Computed values

We ran HISS on the F_O defect in a-In-Ga-Zn-O with a cation ratio of In:Ga:Zn = 1:4:1 (at an O site with original Ga–O bond lengths of 1.88, 1.89 and 2.00 Å, EF at the CBM, referenced to ½F2 and ½O2) (remark: a learned potential made the glass; not checked against measurements; one site in one model; may include the glass's own relaxation; includes a lasting rearrangement of the glass) and found that its E_form, charge state +1 is 0.13 eV.

When the etch step (*Si)2(*SiF)Si• + CF3I(g) → (*Si)2(*SiF)SiI + CF3(g) (the dangling bond taking I from CF3I) on (2×1) Si(100) with one fluorine atom chemisorbed on each atom of the surface dimers (simulation cell of 1.18 nm²) is calculated with RPBE//r²SCAN+rVV10 (remark: r2SCAN+rVV10 missed its lab check on barriers; no saddle was found; semilocal DFT tends to lower or remove radicals' barriers), the overall energy barrier (largest increase from any state to a subsequent one, including desorption) is 0.00 eV.

We ran r2SCAN on an interstitial H atom (H_i) in 3C-SiC in F-43m, cubic and found that its nearest-neighbour H–C distance, charge state +1 is 1.11 Å and its nearest-neighbour H–Si distance, charge state -1 is 1.80 Å.

When gaseous AsH(vinyl)⁺ (singlet, cation of: hydrido(vinyl)arsenic) is calculated with ωB97X-D3(BJ), the Hirshfeld charge on As is 0.63 e, the partial charge (Hirshfeld) of the lone H on central As is 0.05 e and the Hirshfeld (stockholder) charge on the ethenyl ligand is 0.32 e.

When the aqueous cleavage of the Ge-O bond of Ge(OH)3-OSiH3 (a cluster model of SiGe's oxide) by HF (3 further explicit waters, etchant at 1 mol/L, associative path) is calculated with ωB97M-V/SMD//B3LYP-D4 (remark: this method missed its lab check), the Gibbs free energy of the reactant complex relative to the separated reactants at 25 °C is 22.9 kJ/mol, the G(TS1) − ΣG(isolated reactants) at 25 °C (Ge–F bond formation and 2 H transfers) is 34.7 kJ/mol, the ΔG for forming the first intermediate, an adduct, from the separate reactants at 25 °C is 20.5 kJ/mol, the G(INT2, adduct) − G(separated reactants) at 25 °C is 20.5 kJ/mol, the Gibbs free energy of TS3 (Ge-O bond cleavage) relative to the separated reactants at 25 °C is 27.2 kJ/mol and the ΔG of the product complex vs. separated reactants (25 °C) is 23.7 kJ/mol.

When gaseous MoI4 (name: molybdenum tetraiodide) is calculated with B2GP-PLYP-D3(BJ)//ωB97X-D3(BJ) (remark: not checked against measurements; probably a little low, as the bonds to iodine come out too short), the electron affinity (vertical) is 2.15 eV and the anion VDE is 3.02 eV.

We ran r2SCAN on Cl substituting for Sc at the coincidence interface of Al3Sc(111) with Ru(0001) (one solute atom per 0.87 nm², matched at 3:13 surface cells, rotated by 16.1°, Ru strained by 2.7% and 2.7%) (remark: this method missed its lab check; an idealized interface, with no sites tried inside the Ru; the conductor would break within itself first) and found that its Rice-Wang strengthening energy per solute atom (positive = strengthening, negative = embrittling), solute remaining on the Ru surface is -2.05 eV and its work of separation with solute minus that without, per area (solute on the Ru side of the fracture) is -0.38 J m-2.

When gaseous GeMe3(NH2) (name: aminotrimethylgermane) is calculated with B2GP-PLYP-D3(BJ)//ωB97X-D3(BJ) (remark: not checked against measurements), the ionization energy without geometry relaxation is 9.10 eV and the AIE is 8.40 eV.

We ran harmonic transition-state theory on r²SCAN+rVV10//rev-vdW-DF2 on CH3OH* → CH3O* + H* on EtCp-precovered Ru(0001) (1.9 EtCp/nm²) (in-plane cell area 1.59 nm²) (remark: the same calculation in rev-vdW-DF2 missed its lab check on clean surfaces' barriers; any barrier to entering the layer is left out) and found that its log10 γ (reaction probability per gas-phase collision with the surface, no blocking by the layer, 300 °C) is -1.6.

When gaseous InMe(tBu) (name: (tert-butyl)(methyl)indium) is calculated with binary-encounter-Bethe (BEB) theory on Hartree-Fock orbitals with an ωB97M-V threshold (remark: not checked against measurements), the electron-impact TICS at 8 eV is 0.325 Å², the electron-impact TICS at 10 eV is 1.00 Å², the electron-impact TICS at 12 eV is 1.72 Å², the electron-impact TICS at 15 eV is 3.36 Å², the electron-impact TICS at 20 eV is 7.32 Å² and the electron-impact TICS at 30 eV is 12.9 Å².

We ran r²SCAN+rVV10 on wurtzite AlN co-doped with In (4.17% of cation sites) and Gd (4.17% of cation sites) (fully relaxed Al44In2Gd2N48 supercell, one special quasi-random structure) and found that its stiffened longitudinal acoustic velocity along c is 9.95 km/s.

We ran rev-vdW-DF2 on a Rh adatom on bare RuAl(110) and found that its distance to the closest Al atom at the transition state for the easiest surface hop is 2.30 Å, its vertical distance above the clean surface's outermost atom at the saddle of the minimum-barrier hop is 1.77 Å, its net Bader charge at the saddle point of the lowest-energy hopping path is -0.72 e and its magnitude of the adatom's Hirshfeld magnetic moment (spin only) at the easiest hop's transition state is 0.00 μ_B.

When off-center substitutional N at the Si site in Pt2Si in I4/mmm, tetragonal is calculated with r2SCAN (remark: not checked against measurements), the E_f − E_f,min for N sites, Pt-rich limit bounded by zero native defect formation energy is 0.43 eV, the E_f − E_f,min for N sites, Si-rich limit bounded by zero native defect formation energy is 5.01 eV and the relative formation energy of N (most stable site = 0) at chemical potentials midway between the two limits is 2.72 eV.

When the gas-phase dissociation SnCl2(py) → SnCl(py) + Cl (py: pyridine) is calculated with r²SCAN-D4//ωB97X-D3(BJ) (remark: not checked against measurements), the bond dissociation energy (BDE) at 0 K is 4.03 eV.

When the gas-phase reaction TiCl3(NEtMe) → TiCl3 + NEtMe is calculated with a collision-limit estimate on CCSD(T)//PBE0-D3(BJ) (remark: not checked against measurements), the log10 of the upper limit to the high-pressure-limit rate constant (s⁻¹) at 200 °C is -16.3, the log10 of the upper limit to the high-pressure-limit rate constant (s⁻¹) at 300 °C is -10.1 and the log10 of the upper limit to the high-pressure-limit rate constant (s⁻¹) at 400 °C is -5.7.

We ran DD-RSH-CAM on O substituting for P (O_P) in c-BP (remark: this method missed its lab check) and found that its (1+/0) level relative to the valence band maximum is 0.77 eV, its donor ionization energy (1+/0) is 1.19 eV, its acceptor ionization energy (0/1-) is 1.74 eV and its (0/1-) level's depth below the conduction band minimum is 0.21 eV.

When a C atom (in C2H3O2; bonded to 2 O and C) of reacted acetic acid (split into C2H3O2 (on Si) and H (on O)) on dried amorphous SiO2, with strained, exposed Si and 1.4 free OH per nm² (coverage 0.69 per nm²) is calculated with PBEsol ΔSCF on r²SCAN+rVV10 geometries (remark: its lab check passed, but had no case like this; one small patch, and a learned potential made the glass; the surface is metastable, as it has a lower form; other products may be lower; less sure, as electrons probably drifted into a level that the hole pulls down), the C 1s core-level binding energy (CLBE, from the surface's pre-adsorption vacuum level, aligned to one measured peak) is 295.04 eV.

We ran DD-r²SCAN on O substituting for N (O_N) in zinc-blende BN (ground-state structure at each charge state q) (remark: not checked against measurements) and found that its relaxation volume in charge state -1 with the Fermi level at the valence band maximum is 4.7 Å^3, its defect relaxation volume in charge state -1 at EF = E_CBM is 4.1 Å^3, its minimum dE_f/dε over defect orientations for biaxial tensile strain in the (001) plane, q = -1, EF at the VBM is -208 meV/%, its upper bound over defect orientations of the formation energy change per unit tensile biaxial strain in the (001) plane, charge -1, Fermi level at VBM is -146 meV/%, its rate of change of the formation energy with uniaxial-stress tensile strain along [110], q = -1, Fermi energy at the valence band edge, lowest value over orientations is -144 meV/% and its maximum strain derivative of the defect formation energy over orientations, uniaxial tension along [110], charge state -1, Fermi level at the VBM is -3 meV/%.

We ran r²SCAN-D4/SMD//B3LYP-D4 on Si(OH)2F-OSiH3 + NH4⁺/F⁻ (aqueous Si–O cleavage, SiO2 cluster model) (associative route in 1 M pre-associated etchant with 3 extra explicit solvent waters) (remark: this method missed its lab check; the change with temperature is unreliable) and found that its log10 of the Eyring rate constant per bond (s⁻¹) at 80 °C and 1 M preassociated etchant is 3.6.

We ran HSE06 on r²SCAN geometries on an O atom (bonded to 2 In and 2 Zn; to 1 In and 2 Zn without the defect; 3.90 Å from the defect) at an O vacancy holding two H (charge 0; as two H on metals; the missing O was bonded to 4 In; nearest metals In at 2.1 Å, In at 2.1 Å, In at 2.3 Å, In at 2.5 Å and In at 3.5 Å) in indium zinc oxide (amorphous, 1 In per 1 Zn) (remark: such values missed their lab check; a learned potential made the glass; includes a lasting rearrangement of the glass) and found that its NQCC C_Q for ¹⁷O is 2.71 MHz.

When the reaction Hf(NEtMe)4 → Hf(NEtMe)3* + NEtMe* (Hf(NEtMe)4 = tetrakis(ethylmethylamido)hafnium) on bare amorphous Al2O3 substrate (1.11 nm² slab cell, gas phase at 10 Pa) is calculated with transition-state theory on optB88-vdW//r²SCAN+rVV10 (remark: r2SCAN+rVV10 missed its lab check on sticking probabilities; an unconfirmed saddle; crowded by its periodic images; includes a rearrangement of the surface; one patch of a glass that a learned potential made; with estimated vibrations), the Arrhenius activation energy referenced to the adsorbed state at 250 °C is 1.15 eV, the log10 of the surface reaction rate constant relative to the adsorbed state, k in s⁻¹, T = 250 °C is 3.4 and the log10 of the forward rate per site in s⁻¹ at 250 °C, ignoring the reverse reaction is 3.3.

We ran HSE06 on r²SCAN+rVV10 geometries on a free-standing (011) film of 8 cation layers cut from polar orthorhombic (Pca21) Hf0.5Zr0.5O2 (polar axis c, Hf and Zr in alternate planes, with 2 × (OH⁻ added on the positive face and H⁺ added on the negative face) per 37 Å² cell) (remark: this method missed its lab check; sensitive to the arrangement of H; the k-mesh can miss a band edge) and found that its E_vac − E_VBM(bulk) at the positive polar surface is 6.75 eV and its E_vac − E_VBM(bulk) at the negative polar surface is 5.84 eV.

We ran r²SCAN+rVV10//rev-vdW-DF2 on atomic H adsorbed on Rh(111) precovered with 1.9 acac per nm² (1.57 nm² cell, acac: acetylacetonate) (remark: the same calculation in rev-vdW-DF2 missed its lab check on clean surfaces; the slab's lower magnetic state isn't used) and found that its formation energy relative to H2(g) is -0.52 eV.

We ran RPBE//rev-vdW-DF2 on the elementary step MoO2Br2* → MoO2Br* + Br* on H-covered Mo(110) with 10.7 preadsorbed H atoms per nm² (in-plane cell area 1.12 nm²) (remark: the layer rearranges into a higher form than its reference, and a lower one may exist) and found that its transition-state energy referenced to the vapour-phase reactant is -2.18 eV and its change in apparent activation energy relative to the clean surface, both measured from the gas phase is 0.88 eV.